Within r²SCAN on r²SCAN+rVV10 geometries, intact adsorbed H2O on surface-hydroxylated m-HfO2(-111) (2.3 OH_t and 2.3 OH_br per nm²) (coverage 0.76 per nm²) is found to have a vacuum level with the adsorbate relative to that of the adsorbate-free surface of -0.17 eV.
Within r²SCAN+rVV10, the reaction O-[C5H15N2Si]* + Hf(NMe2)4 → O-Hf(NMe2)3* + [C5H15N2Si]NMe2 (Hf(NMe2)4 = tetrakis(dimethylamido)hafnium) at a full inhibitor layer of tris(dimethylamino)(methyl)silane (bound by SiMe(NMe2)3 + H* → SiC5H15N2* + C2H7N; 1.4 per nm²), less one molecule per cell, on a-SiO2 with an OH site density of 4.1 sites/nm² (1.45 nm² cell) (remark: one patch of a glass that a learned potential made; the slab has a lower form) is found to have a d_TS(Si–N), reacting atoms of 2.45 Å, a d_TS(Hf–O), reacting atoms of 4.02 Å, a d_TS(Si–O), reacting atoms of 1.66 Å and a d_TS(Hf–N), reacting atoms of 2.16 Å.
Within PBE0-D3(BJ)//ωB97X-D3(BJ), gaseous ZrCl3(NEtMe) (name: trichloro(ethylmethylamido)zirconium) (remark: not checked against measurements) is found to have a VIE of 8.95 eV, an AIE of 8.31 eV, a vertical electron affinity of 0.42 eV, an EA_adiab of 1.03 eV and a VDE of the anion of 1.57 eV.
Within ωB97M-V//ωB97X-D3(BJ), gaseous CoF3 (name: cobalt trifluoride) is found to have a Co 3d component of the MO emptied upon vertical ionization of 85 %, a Co 4s component of the MO emptied upon vertical ionization of 8 %, a F 2p component of the MO emptied upon vertical ionization of 7 % and a hole-orbital RMS radius (vertical ionisation) of 0.8 Å.
Within harmonic transition-state theory on optB88-vdW//rev-vdW-DF2, the reaction Al(CH3CH(CH2)CH3)(CH3CH(CH3)O)* → Al(CH3CH(CH2)CH3)* + CH3CH(CH3)O* on Al-terminated γ-TiAl(110) (remark: the same calculation in rev-vdW-DF2 missed its lab check on barriers) is found to have a log10(k_f/s⁻¹) at 200 °C of 6.0, a log10(k_f/s⁻¹) at 300 °C of 7.1, a log10(k_f/s⁻¹) at 400 °C of 7.8 and a log10 of the backward rate constant in site⁻¹ s⁻¹ at 300 °C and unit coverages of 8.8.
Within scalar-relativistic r²SCAN, a two-atom system of uncharged As and Pb in free space (lowest electronic state found, spin-unrestricted) is found to have a twice the total spin projection (2S_z) at 1.5 Å of 1, a twice the total spin projection (2S_z) at 1.6 Å of 1, a twice the total spin projection (2S_z) at 1.8 Å of 1, a twice the total spin projection (2S_z) at 2 Å of 1 and a twice the total spin projection (2S_z) at 2.2 Å of 1.
the Σ55 (756)[11-2] symmetric tilt grain boundary in fcc Cu was studied in r²SCAN + Landauer transport (remark: this method missed its lab check), where its resistance–area product (RA) equals 0.173 fΩ m², its electron reflection coefficient R (mean) equals 16.2 % and its ballistic Landauer conductance per unit area equals 0.9357 ×10¹⁵ S/m².
An O atom (bonded to 2 Ga and 1 Zn; 3.71 Å from the defect) at interstitial H (charge -1; as H on metal; nearest metals Zn at 1.6 Å, Ga at 1.8 Å, Zn at 2.8 Å, Zn at 2.9 Å and Ga at 2.9 Å) in amorphous phase of In-Ga-Zn-O with 1:3:2 cation stoichiometry was studied in r²SCAN (remark: not checked against measurements; a learned potential made the glass; usually not the lowest form at this charge; without the cell's charged background, about 0.2 eV higher per unit of positive charge; with the core hole its sign may differ), where its O 1s binding energy shift without final-state effects, relative to the O average in the defect-free film equals -0.26 eV and its change in the atom's initial-state O 1s binding energy on introducing the defect equals 0.20 eV.
Within PBE0-D3(BJ)//ωB97X-D3(BJ), the gas-phase dissociative ionization e⁻ + C6H5Cl → Ph⁺ + Cl + 2 e⁻ (parent molecule: chlorobenzene) is found to have a thermochemical reaction threshold ΔE(0 K) of 12.39 eV.
Within HSE06-D3(BJ)//r²SCAN+rVV10 with a CCSD(T) cluster correction, the etch step (*N)2(*NH)Si(OH) + H2O(g) → (*N)(*NH)Si(OH)2 + *NH (H2O breaking the Si-N back bond (to *N)) on β-Si3N4(0001) surface with 6.0 OH groups and 6.0 NH groups per nm² (1.50 nm² cell) (remark: not checked against measurements; the surface is metastable, as it has a lower form) is found to have an energy change on adsorption of the intact reactant (negative if bound) of -0.55 eV and a reaction energy from separated reactants to product of 0.63 eV.
An In atom (bonded to 5 O; 2.95 Å from the defect) at interstitial H (charge -1; as H on metal; nearest metals Ga at 1.6 Å, Zn at 1.9 Å, Zn at 2.3 Å, In at 3.0 Å and Zn at 3.2 Å) in amorphous phase of In-Ga-Zn-O with 1:1:2 cation stoichiometry was studied in r²SCAN (remark: not checked against measurements; a learned potential made the glass; usually not the lowest form at this charge; includes a lasting rearrangement of the glass; without the cell's charged background, about 0.2 eV higher per unit of positive charge; with the core hole its sign may differ), where its In 1s binding energy shift without final-state effects, relative to the In average in the defect-free film equals 0.13 eV and its change in the atom's initial-state In 1s binding energy on introducing the defect equals -0.20 eV.
Within ωB97X-D3(BJ), gaseous RuI(CO)2⁺ (singlet, cation of: dicarbonyliodoruthenium) is found to have a d(Ru–I) of 2.468 Å, a Ru–C interatomic distance (central atom to ligand) of 1.853 Å, a ∠C–Ru–C of 89 degrees and a C-Ru-I bond angle of 95 degrees.